Simulation summary

According to GGA-PBEsol, NaLiTa2O6 [R3] (remark: doubtful) has a direction-averaged hole mass m_h (harmonic mean) of 2.124 m₀.
According to DFT-LDA, a two-dimensional structure of GeBi2Te4 [R-3m] (2 layers) has a direction-averaged hole mass m_h (harmonic mean) of 0.207 m₀.
At the LDA (VWN) level, a two-dimensional structure of 2H-SnS2 [P-3m1] (1 layer) shows a direction-averaged hole mass m_h (harmonic mean) of 0.443 m₀.
According to GLLB-SC, a two-dimensional structure of W2SSe2Te [Cm] (1 layer) has a direction-averaged hole mass m_h (harmonic mean) of 0.474 m₀.
According to GGA-PBEsol, Fe4Sb3AsS4 [P1] (remark: doubtful) has a direction-averaged hole mass m_h (harmonic mean) of 1.000 m₀.
At the GLLB-SC level, Ge8S4TeSe3 [Cm] shows a direction-averaged hole mass m_h (harmonic mean) of 0.331 m₀.
According to GGA-PBE, SnGe3Hf2N8 [Pm] (remark: doubtful) has a direction-averaged hole mass m_h (harmonic mean) of 2.258 m₀.
At the GGA-PBEsol level, Sn3SiC4 [P-43m] shows a direction-averaged hole mass m_h (harmonic mean) of 0.496 m₀, a Hill-averaged shear modulus G_H of 101.9 GPa, a Young's modulus (Voigt–Reuss–Hill average) of 250.5 GPa, a maximum phonon frequency at Γ (simulation cell) of 691.4 cm-1, an enthalpy of mixing ΔH_mix from the F-43m end members SiC and SnC of 61.16 meV/atom and a Poisson's ratio from the Hill-averaged bulk and shear moduli of 0.229.
At the GLLB-SC level, W2S3Se [P2/m] shows a direction-averaged hole mass m_h (harmonic mean) of 0.711 m₀.
At the GGA-PBE level, Cd3SSeTe [Cm] (remark: doubtful) shows a direction-averaged hole mass m_h (harmonic mean) of 0.152 m₀.
At the r²SCAN level, BaPbMoWO8 [I-4] shows a direction-averaged hole mass m_h (harmonic mean) of 2.891 m₀ and an enthalpy of mixing ΔH_mix from the I-4 end members Pb2MoWO8 and Ba2MoWO8 of 6.379 meV/atom.
According to GGA-PBEsol, Mg4Se3Te [Cm] (remark: doubtful) has a direction-averaged hole mass m_h (harmonic mean) of 0.679 m₀.